Compound	Space group	Theory	Result
La$_{2}$Ru$_{2}$Ge (lanthanum ruthenium germanide)	No. 15	r2SCAN	mean interband ε2 from 800 to 2500 nm 39
C$_{13}$H$_{20}$O$_{6}$S	No. 2	r2SCAN+rVV10	hole mass (at 16° from b) 41 m_e; hole mass (at 12° from a) 42 m_e
La3MoN5	I4/mcm	r2SCAN shifted to the HSE06 gap	calculated onset above band gap 0.62 eV; onset of direct absorption at 10 per μm 2.86 eV; direct absorption at 589 nm 0.75 per μm; efficiency of an ideal solar cell 0.5 μm thick by direct absorption 16.0 %
C$_{7}$H$_{6}$N$_{4}$S	No. 2	r2SCAN+rVV10	electron density of states mass 9.1 m_e; effective density of conduction states at 300 K 6.8e+20 per cm³; distance to the next conduction band 0.03 eV; hole mass 5.4 m_e; hole density of states mass 7.7 m_e; effective density of valence states at 300 K 5.4e+20 per cm³
V-Mn-Ga compound VMnGa	No. 194	r2SCAN	magnetic moment 0.55 μB/atom
calcite-type InBO$_{3}$	No. 167	r2SCAN	electron density of states mass 0.46 m_e; effective density of conduction states at 300 K 7.8e+18 per cm³; distance to the next conduction band 3.39 eV; hole mass 1.8 m_e; hole density of states mass 6.5 m_e; effective density of valence states at 300 K 4.2e+20 per cm³
V-Mo-Rh compound V$_{3}$MoRh$_{4}$	No. 51	r2SCAN	volume 13.8 Å³/atom
V$_{2}$SrTeO$_{8}$	No. 12	r2SCAN shifted to the HSE06 gap	refractive index at 589 nm (at 23° from a) 2.28; refractive index at 589 nm (at 21° from c) 2.32; refractive index at 589 nm (along b) 2.43